DFT results

orthorhombic K5Cu3O4 in Cmcm, no. 63 by r2SCAN+U -> ρ 2.87 g/cm³, energy relative to competing phases 41 meV atom⁻¹
orthorhombic CoBe2Al4 in Cmcm, no. 63 by DFT-r2SCAN -> cell volume per atom 12 Å^3/atom
rhombohedral PrCuO2 in R-3m, no. 166 by r2SCAN+rVV10 -> E_form -2.4 eV per atom
monoclinic Cs2Au2CdP2 in C2/m, no. 12 by r2SCANh -> computed direct gap Eg^dir 2.34 eV, computed band gap including spin-orbit coupling 1.87 eV, ρ 5.18 g/cm³, energy relative to competing phases 17 meV atom⁻¹
monoclinic BaSeO3 in Cc, no. 9 by DFT-r2SCAN -> cell volume per atom 17 Å^3/atom
orthorhombic Na3Cu3SeS2 in Pmmn, no. 59 by DFT-HSE06 -> computed direct gap Eg^dir 1.51 eV, computed band gap including spin-orbit coupling 1.49 eV
monoclinic B4O3N2 in Cm, no. 8 by r2SCAN+rVV10 -> ρ 2.36 g/cm³, energy relative to competing phases 47 meV atom⁻¹, cohesive energy Ec 6.83 eV per atom
tetragonal Cd4BeTe5 in I-4, no. 82 by Boltzmann equation in r2SCAN+rVV10 -> proportion of κL due to wave-like phonon tunnelling at 300 K (Boltzmann equation, r2SCAN) 2.50 %, max-to-min anisotropy ratio of the phonon thermal conductivity at 300 K from r²SCAN BTE calculations 1.18, r2SCAN BTE phonon thermal conductivity κph in the direction of poorest heat conduction at 300 K 3.25 W/mK, ⟨Γ/ω⟩ (phonon BTE, r2SCAN, 300 K) 1.44 %, r2SCAN BTE lattice thermal conductivity at 300 K, averaged over x, y and z 3.64 W/mK
monoclinic Li5SiSb4 in C2/m, no. 12, (11-2)-oriented surface by DFT-r2SCAN -> γ_surf 0.3 J/m^2
MnGeO4 in P2/c by DFT-r2SCAN -> total magnetic moment per atom 0.0 μB per atom
Li3PtGe2 in P-3m1, spin-orbit: if heavy by Eliashberg theory (on r2SCAN's linear response, with PBEsol's spin-orbit correction) -> clean-limit coherence length (r2SCAN, with any SOC correction) 2315 nm, r2SCAN λ⟨ω²⟩ with spin-orbit correction where applied 187 meV²
monoclinic AlAsO4 in P2/c, no. 13 by Boltzmann equation in r2SCAN -> proportion of κL due to wave-like phonon tunnelling at 300 K (Boltzmann equation, r2SCAN) 1.00 %, max-to-min anisotropy ratio of the phonon thermal conductivity at 300 K from r²SCAN BTE calculations 1.41, r2SCAN BTE phonon thermal conductivity κph in the direction of poorest heat conduction at 300 K 22.13 W/mK, ⟨Γ/ω⟩ (phonon BTE, r2SCAN, 300 K) 0.70 %, r2SCAN BTE lattice thermal conductivity at 300 K, averaged over x, y and z 26.15 W/mK, direction-averaged κL (r2SCAN, 300 K, 20 nm grains) 8.4 W/mK